Calculated properties

The (111) surface of ZrPt [Pm-3m] (ending in Zr over Pt) was studied in r²SCAN, where its work function equals 3.2 eV. The (101) face of Sr-Ni-Sn compound SrNiSn3 [No. 107] (terminated by Sr over Sn and Sn) was studied in r²SCAN, where its work function equals 2.3 eV. Within r²SCAN, the (111) face of dysprosium iridium boride DyIr2B2 [No. 70] (terminated by Dy over B) is found to have a work function of 3.5 eV. The (10-11) surface of Bi6ZrO12 [R-3] (ending in O over Bi) was studied in r²SCAN, where its work function equals 5.1 eV.